In5AlSb6 [P-4m2] | r²SCAN | lowest zone-centre optic mode frequency (negative when imaginary): 33.05 cm⁻¹ | mean κ_lat (T = 300 K): 10.70 W/m·K | κph(300 K) perpendicular to the c axis: 11.84 W/m·K | average lattice thermal conductivity of the isotopically pure crystal at room temperature: 10.76 W/m·K
tetragonal MoSi₂Ta₂ [No. 127] | r²SCAN | volume: 15.2 Å³/atom
Ta6AgPd3 [Amm2] | HSE06 | calculated electronic band gap: 0.00 eV
half-Heusler BiNiY | WC (remark: doubtful: the gap is so narrow that the bands may be inverted) | CBM effective mass: 0.70 m0
HfSnS4 [P3m1], +0.75% biaxial strain in the (0001) plane | rev-vdW-DF2 | strain energy Es: 1.186 meV per atom | mean in-plane stress (negative in compression): 1.118 GPa
orthorhombic H₄PdPtRb₄ [No. 65] | r2SCAN+SOC | direction-averaged hole mass mh (harmonic mean): 0.725 m0
orthorhombic Fe₆HfSn₃Ti₂ [No. 71] | PET-OMat-S (machine-learned potential) | formation enthalpy: -0.27 eV/atom
triclinic BeCu₂F₈Mg [No. 2] | r²SCAN (remark: doubtful: two programs disagree under PBEsol) | calculated electronic band gap: 1.27 eV
orthorhombic Cu₂Ni [No. 63] | EAM (force field) | frequency of the highest optical mode at Γ in the computed cell: 275.0 cm⁻¹
trigonal CuLaMgP₂ [No. 156] | LDA | compression modulus: 88 GPa
hexagonal mercury telluride (HgTe) [No. 194] | PBEsol | compression modulus: 57 GPa [experiment: HgTe (F-43m): bulk modulus = 45.5 GPa]
tetragonal MgNOSc [No. 123], under 5 GPa pressure | PBEsol (remark: without LO-TO splitting) | highest phonon wavenumber at q = 0 (without LO–TO splitting): 558 cm⁻¹
CuAu-ordered GaAlAs2 [P-4m2], at 4 GPa | PBEsol | lowest zone-centre optic mode frequency (negative when imaginary): 75.03 cm⁻¹ | mean κ_lat (T = 300 K): 38.16 W/m·K | κph(300 K) perpendicular to the c axis: 38.66 W/m·K | average lattice thermal conductivity of the isotopically pure crystal at room temperature: 38.65 W/m·K [experiment: Al0.5Ga0.5As (alloy, F-43m) at ambient pressure: thermal conductivity = 11 W/(m K) (alloy)]
triclinic AlAsGaIn₂Sb₃ [No. 1], -1% (001) biaxial strain | PBEsol0 | calculated smallest valence-to-conduction band gap at the same k-point: 1.619 eV | strain energy Es: 1.619 meV per atom | mean in-plane stress (negative in compression): -0.898 GPa
rhombohedral ClCsF₂ [No. 166] | PET-MAD-S 1.6 (machine-learned potential) (remark: without LO-TO splitting) | highest phonon wavenumber at q = 0 (without LO–TO splitting): 446 cm⁻¹
tetragonal C₄Ti₄Zr [No. 87] | MACE-MPA-0 (machine-learned potential) | lowest zone-centre optic mode frequency (negative when imaginary): 155.2 cm⁻¹
w-indium nitride | HSE06 | calculated electronic band gap: 0.74 eV [experiment: band gap = 0.7 eV (wurtzite, 298 K, approximate)]
orthorhombic InKO₂ [No. 33] | PBEsol | formation enthalpy: -1.54 eV/atom
cubic Ni₃PtSi₈ [No. 221] | HSE06 | volume: 13.7 Å³/atom
tetragonal lead(IV) sulfide (PbS₂) [No. 140], under uniaxial strain of +3.6% in the [100] direction, other dimensions fixed | r²SCAN | strain energy Es: 7.277 meV per atom | stress along the uniaxial loading direction (positive for tension): 2.599 GPa
tetragonal CoGa₂ [No. 123], -2% (110) biaxial strain | r²SCAN | length of lattice vector a: 4.088 angstrom | c lattice constant: 2.572 angstrom | ρ: 7.669 g cm⁻³ | average nearest-neighbour interatomic distance: 2.415 angstrom | minimum distance from Co to its nearest neighbors: 2.415 angstrom | longest Co–neighbour distance in the first coordination sphere: 2.572 angstrom
tetragonal NbSc₂Zn [No. 123] | optB86b-vdW (remark: doubtful: it includes the strain energy of another functional's geometry) | formation enthalpy: -0.12 eV/atom
InGa5AlSb7 [R3m] | r2SCAN+D3(BJ) (remark: doubtful: it includes the strain energy of another functional's geometry) | formation enthalpy: -0.20 eV/atom
ReWCr10 [C2/m] | PET-OMat-S (machine-learned potential) | isotropic aggregate VS: 3.502 km/s | elastic Debye temperature θD: 502.1 K
rhombohedral Ag₂Cl₆NaSc [No. 148], uniaxial [1-100] strain of -1% | r²SCAN | lowest zone-centre optic mode frequency (negative when imaginary): 33.61 cm⁻¹ | relative permittivity εr (electronic contribution, averaged over directions): 3.450 | isotropically averaged refractive index n(λ → ∞): 1.857
monoclinic Mg₂N₆SrZr₃ [No. 12] | PBEsol | formation enthalpy: -1.44 eV/atom
rhombohedral Cd₂MgO₆W [No. 146], sheared by +3% between the [0001] and [11-20] axes | r²SCAN (remark: doubtful: two programs disagree under PBEsol) | longest Mg–neighbour distance in the first coordination sphere: 2.155 angstrom
orthorhombic CdMgSTe [No. 25], -0.75% (100) biaxial strain | TM | calculated smallest valence-to-conduction band gap at the same k-point: 1.195 eV
tetragonal As₂Ga₂InP [No. 119] | HSEsol | volume: 23.1 Å³/atom
monoclinic SSc₄Se₄Te [No. 12] | mBEEF | CBM effective mass: 0.57 m0
tetragonal AgBa₂CuF₂Te₂ [No. 115], under 2 GPa pressure | r²SCAN | length of lattice vector a: 4.467 angstrom | c lattice constant: 9.299 angstrom | ρ: 6.617 g cm⁻³ | average nearest-neighbour interatomic distance: 2.708 angstrom | minimum distance from Cu to its nearest neighbors: 2.772 angstrom | longest Cu–neighbour distance in the first coordination sphere: 2.772 angstrom
tetragonal AlGa₂Ir₃ [No. 123] | TM (remark: doubtful: the cell isn't fully relaxed) | calculated electronic band gap: 0.00 eV